Calculated properties

With PBE0-D3(BJ), we obtain for the gas-phase reaction GeF → Ge + F a bond dissociation enthalpy at 298 K of 497.9 kJ/mol and a reaction entropy at 298 K and 1 bar of 92 J/(mol K).